Computed values

α-GaN, Fe–Ge complex (Fe_Ga–Ge_Ga), charge 0, spin 2, about C1 symmetry, nucleus: Ga with 4 N at 1.94 to 1.95 Å, 3.22 Å from the atom with the most spin / PBEsol on HSE06 geometries / atomic spin population (Voronoi partitioning): 0.009 electrons
monoclinic ZrO2 (space group P2_1/c), La–Ti complex (La_Zr–Ti_Zr), charge -2, spin 1/2, about C1 symmetry, nucleus: Zr with 7 O at 2.06 to 2.23 Å, 3.27 Å from the atom with the most spin / r2SCAN on HSE06 geometries / atomic spin population (Voronoi partitioning): 0.000 electrons
4H-SiC (space group P63mc), As on Si's site next to B on C's site, 4H polytype, charge +1, spin 1/2, on the quasi-cubic site of C and the quasi-cubic site of Si, about C1 symmetry, nucleus: Si with 4 C at 1.88 to 1.90 Å, 4.75 Å from the atom with the most spin / HSE (remark: probably depends on the cell's size) / atomic spin population (Voronoi partitioning): 0.011 electrons / l = 0 projected spin population in the atom's PAW sphere: -0.001 electrons / p contribution to the site's PAW-sphere spin magnetisation: 0.007 electrons / N_d↑ − N_d↓ in the atom's PAW sphere: 0.006 electrons
cubic diamond (C), substitutional Se (Se_C), charge -1, spin 1/2, about Cs symmetry, nucleus: Se with 4 C at 1.84 to 1.87 Å, part of the defect and with the most spin / DD-PBE0 on HSE06 geometries (remark: this charge is never the stable one; probably depends on the cell's size) / atomic spin population (Voronoi partitioning): 0.201 electrons
diamond cubic Si (space group Fd-3m), Au on Si's site next to interstitial Fe, charge +1, spin 1, about Cs symmetry, nucleus: Si with 4 Si at 2.34 to 2.36 Å, 5.93 Å from the atom with the most spin / r2SCAN on HSE06 geometries (remark: may be spin-contaminated) / atomic spin population (Voronoi partitioning): -0.026 electrons
baddeleyite-type HfO2, C–Mg complex (C_O–Mg_Hf), charge -1, spin 1/2, on the O site with 3 Hf at a mean 2.08 Å, about C1 symmetry, nucleus: Hf with 6 O at 1.98 to 2.32 Å and 1 C at 2.47 Å, 2.47 Å from the atom with the most spin / PBEsol on HSE06 geometries (remark: this charge is never the stable one) / atomic spin population (Voronoi partitioning): 0.063 electrons
diamond-cubic Ge (space group Fd-3m), Ti at an interstitial site (Ti_i), at the measured lattice, charge +2, spin 1, about C3v symmetry, nucleus: Ge with 4 Ge at 2.44 to 2.52 Å and 1 Ti at 2.92 Å, 2.92 Å from the atom with the most spin, mean of 3 alike / PBEsol on HSE06 geometries / atomic spin population (Voronoi partitioning): 0.080 electrons
bixbyite Y2O3, Si–vacancy complex (Si_Y–V_O), charge 0, spin 1/2, on the Y site with 6 O at a mean 2.28 Å, about C1 symmetry, nucleus: Y with 5 O at 2.21 to 2.32 Å, 3.22 Å from the atom with the most spin / DD-PBE0 on HSE06 geometries (remark: this charge is never the stable one) / atomic spin population (Voronoi partitioning): 0.070 electrons
hexagonal La2O3, Al–Y complex (Al_La–Y_La), charge -1, spin 1/2, about Cs symmetry, nucleus: La with 7 O at 2.36 to 2.72 Å, 6.96 Å from the atom with the most spin / HSE / atomic spin population (Voronoi partitioning): 0.004 electrons / N_d↑ − N_d↓ in the atom's PAW sphere: 0.002 electrons / f-projected spin magnetization within the atom's PAW sphere: 0.001 electrons
zinc-blende GaAs (space group F-43m), O–Te complex (O_As–Te_As), charge +1, spin 1/2, about C1 symmetry, nucleus: Ga with 3 As at 2.46 Å, with the most spin / PBEsol on HSE06 geometries (remark: this charge is never the stable one) / atomic spin population (Voronoi partitioning): 0.283 electrons
w-AlN, Hf–Y complex (Hf_Al–Y_Al), charge 0, spin 1/2, about C1 symmetry, nucleus: Y with 5 N at 2.16 to 2.99 Å, part of the defect, 3.1 Å from the atom with the most spin / r2SCAN on HSE06 geometries / atomic spin population (Voronoi partitioning): 0.211 electrons
HfZrO4 (space group Pc), Pt on Hf's site, polar orthorhombic phase, Hf and Zr in alternate (001) planes, charge -1, spin 1/2, about C1 symmetry, nucleus: Pt with 5 O at 2.02 to 2.20 Å, part of the defect and with the most spin / HSE / atomic spin population (Voronoi partitioning): 0.664 electrons / l = 0 projected spin population in the atom's PAW sphere: 0.023 electrons / p contribution to the site's PAW-sphere spin magnetisation: 0.004 electrons / N_d↑ − N_d↓ in the atom's PAW sphere: 0.593 electrons
zinc-blende SiGe (space group F-43m), Ta on Si's site, an ordered alloy, charge -1, spin 1, about Td symmetry, nucleus: Si with 4 Ge at 2.39 to 2.40 Å, 3.96 Å from the atom with the most spin, mean of 12 alike / r2SCAN on HSE06 geometries / atomic spin population (Voronoi partitioning): 0.021 electrons
β-Si3N4, Bi substitutional on Si (Bi_Si), charge -2, spin 1/2, about Cs symmetry, nucleus: Si with 4 N at 1.71 to 1.74 Å, 5.66 Å from the atom with the most spin, mean of 2 alike / PBEsol on HSE06 geometries / atomic spin population (Voronoi partitioning): 0.001 electrons
rutile SnO2 (space group P42/mnm), Co on Sn's site, charge 0, spin 1/2, about D2h symmetry, nucleus: Sn with 6 O at 2.06 to 2.07 Å, 5.85 Å from the atom with the most spin, mean of 4 alike / HSE / atomic spin population (Voronoi partitioning): 0.000 electrons
α-quartz GeO2 (space group P3121), N on O's site next to Y on Ge's site, charge +1, spin 1/2, about C1 symmetry, nucleus: Y with 5 O at 2.05 to 2.81 Å and 1 N at 2.37 Å, part of the defect, 2.37 Å from the atom with the most spin / r2SCAN on HSE06 geometries (remark: a lower, rearranged state exists) / atomic spin population (Voronoi partitioning): 0.004 electrons
zinc-blende GaP (space group F-43m), Mg–H complex (Mg_Ga–H_i), charge -1, spin 1/2, about Cs symmetry, nucleus: Ga with 4 P at 2.35 to 2.36 Å, 3.87 Å from the atom with the most spin / DD-PBE0 on HSE06 geometries (remark: this charge is never the stable one) / atomic spin population (Voronoi partitioning): 0.026 electrons
HfSiO4 (space group I41/amd), P on Si's site next to interstitial H, charge -1, spin 1/2, about C1 symmetry, nucleus: Si with 4 O at 1.63 to 1.64 Å, 3.32 Å from the atom with the most spin / PBEsol on HSE06 geometries (remark: this charge is never the stable one) / atomic spin population (Voronoi partitioning): 0.021 electrons